Q: What does r2SCAN with independent particles and HSE06's gap give for CsB3O5 (space group P212121) (gap: HSE06, wavelength: 589, thickness: 500)?
A: The spread of the onset of absorption between polarisations is 0.13 eV, the absorption coefficient at 589 nm is 0.00 per μm, the electronic permittivity by independent particles is 2.45 and the Abbe number is 78.6.

Task: estimate the r2SCAN with independent particles and G0W0's gap result for Ba₃YSb₂O₉ (space group Immm) (gap: G0W0, wavelength: 285, thickness: 500).
Answer: spread of the onset of absorption between polarisations 0.59 eV, absorption coefficient at 285 nm 17.99 per μm, electronic permittivity by independent particles 4.08 and Abbe number 24.0